DFT results

EAM (force field) predicts that Co4Pd5PtNi2 (space group P1) (P1 order with 25% unlike pairs) has an energy relative to the P1 order with 40% unlike pairs of -11.61 meV/atom.
DFT (r2SCAN) predicts that RuCo3NiAg3 (space group P1, #1) (P1 ordering, 47% unlike pairs) (remark: doubtful) has an energy relative to the P1 order with 40% unlike pairs of 3.976 meV/atom.